r2SCAN predicts that an O atom (bonded to 3 Ga; 3.46 Å from the defect) at an O vacancy (charge 0; the missing O was bonded to 3 Ga; nearest metals Ga at 1.6 Å, Ga at 1.7 Å, Ga at 2.1 Å, Zn at 2.8 Å and Ga at 3.0 Å) in gallium zinc oxide (amorphous, 5 Ga per 1 Zn) (remark: such values missed their lab check; a learned potential made the glass) has a ¹⁷O NMR quadrupolar coupling parameter C_Q of 4.24 MHz and a quadrupole asymmetry parameter η of 0.82.
r²SCAN+rVV10 predicts that H-terminated 4H-SiC(000-1) (one H per top C) with 6.1 H per nm² replaced by F (0.98 nm² cell) (remark: a rebuilt layer, which a real surface needn't reach; from a provisional projection; on the hexagonally stacked one of this polytype's two terraces) has an arithmetic mean of the F-Si ICOHP over added F atoms bonded to 1 Si of -8.46 eV and an avg. F-Si bond order from ICOBI, added F on 1 Si of 0.65.
PBEsol on HSE06 geometries predicts that the complex formed by boron on the nitrogen site and magnesium on the boron site in h-BN [P6$_3$/mmc] (at the measured lattice, charge +2, spin 1/2, about Cs symmetry, nucleus: Mg with 3 N at 2.15 to 2.18 Å and 1 B at 2.28 Å, part of the defect, 2.28 Å from the atom with the most spin) (remark: the sign means little, as η is near 1) has a magnesium-25 quadrupole coupling constant eQV_zz/h of 11.0 MHz.
DD-PBE0 on HSE06 geometries gives the complex formed by gallium on the aluminum site and silicon on the aluminum site in alpha-Al$_2$O$_3$ (charge 0, spin 1/2, about C3 symmetry, nucleus: O with 1 Si at 1.81 Å and 2 Al at 1.83 to 1.88 Å, 2.36 Å from the atom with the most spin, mean of 3 alike) (remark: this charge is never the stable one) an isotropic part of the ¹⁷O hyperfine tensor of -45.7 MHz, a ¹⁷O anisotropic hfi parameter (A∥ − a)/2 of -5.13 MHz, a ¹⁷O C$_Q$ of 3.78 MHz and a net unpaired spin inside the atomic Voronoi polyhedron of 0.038 electrons.
r2SCAN predicts that VN [Fm-3m] (in shear on (110) along [1-10], other stresses relaxed) (remark: in r2SCAN the structure is unstable, or nearly so, even before it's strained; run without spin, though a magnetic state lies lower at the highest stress) has a strain energy at 21% shear strain of 217.9 meV per atom, a strain energy at 24.5% shear strain of 272.2 meV per atom and a strain energy at 28% shear strain of 324.4 meV per atom.
r²SCAN on r²SCAN+rVV10 geometries gives a C atom (in C3H10NSi; bonded to 3 H and Si; one of 3 alike) of reacted SiMe3(NHSiMe3) (split into C3H10NSi (on Hf) and C3H9Si (on O)) on HfO$_2$(001) (monoclinic, clean surface) (coverage 0.95 per nm²) (remark: the surface is metastable, as it has a lower form; other products may be lower) a ground-state partial charge on C from Bader analysis of -0.74 e, a Q$_{Bader}$ of C (final state, incl. core-hole charge) of -1.40 e, a gain in QTAIM electron population of the adsorbate due to the core hole (exaggerates the charge transfer) of 0.12 and a spread of the C 1s initial-state shifts across like atoms (highest minus lowest) of 0.15 eV.
r²SCAN+rVV10 predicts that the band of the antisymmetric deformation of CH3 bonded to Si (6 modes per cell) at the reacting site before the step O-SiMe3* + AlMe2(OiPr) → O-AlMe(OiPr)* + SiMe4 (earlier: SiMe3(NMe2) binds at O-H and loses NMe2 as HNMe2) on hydroxylated (101) face of α-cristobalite SiO$_2$ with 4.9 OH nm⁻² present as single silanols (1.6 nm² cell) (remark: such values missed their lab check in r2SCAN+rVV10) has an intensity-weighted centroid of the harmonic frequencies of 1456 cm-1 and a harmonic frequency with H replaced by D of 1049 cm-1.
HSE06 ΔSCF on r²SCAN geometries predicts that the complex formed by zirconium on the aluminum site and a vacant aluminum site in wurtzite AlN [P6$_3$mc] (charge -2, atom: Zr with 5 N at 1.93 to 2.48 Å, part of the defect) (remark: such values missed their lab check, which had only other elements) has a Zr 3d BE shift referenced to the zirconium-on-aluminum defect with charge +1 of -1.82 eV.
DD-PBE0 on HSE06 geometries predicts that the complex formed by iron on the gallium site and the lithium interstitial in wurtzite GaN [P6$_3$mc] (charge +1, spin 5/2, about Cs symmetry, nucleus: N with 3 Ga at 1.94 to 1.95 Å and 1 Fe at 1.96 Å, 1.96 Å from the atom with the most spin, mean of 2 alike) has an isotropic ¹⁴N hfcc of 4.72 MHz, a ¹⁴N anisotropic hyperfine constant b (A∥ = a + 2b) of 1.03 MHz, a ¹⁴N quadrupole coupling constant e²qQ/h of -0.71 MHz and a net unpaired spin inside the atomic Voronoi polyhedron of 0.178 electrons.
PW6B95-D3(BJ)//ωB97X-D3(BJ) predicts that the metathesis reaction WH(O)Cl$_3$ + AlH$_3$ → WH$_2$(O)Cl$_2$ + AlH$_2$Cl in the gas phase (remark: not checked against measurements) has an enthalpy of reaction at 298 K of -88.3 kJ mol⁻¹.
r²SCAN+rVV10 predicts that a cluster of 3 Pd atoms on a single layer of 1T-HfS$_2$ (lowest form found, unreacted with the surface) (remark: this method missed its lab check; rests on an intact structure that is metastable against reacting with the surface) has an energy cost of splitting off one atom as an isolated adatom of 0.01 eV.
r²SCAN+rVV10 gives vacancy-compensated Sc-doped Pca2₁ ZrO$_2$, Sc on 12.5% of cation sites and vacancies on 3.12% of O sites (clamped to the polar phase's (001) plane at +2% biaxial strain, in its own lowest orientation, one quasi-random Zr28Sc4O62 cell) an effective coordination number of Sc of 6.0, an average length of bonds to Sc of 2.139 Å, an effective coordination number of Zr of 6.4, an average length of bonds to Zr of 2.145 Å, an effective coordination number of O of 3.3 and an average length of bonds to O of 2.146 Å.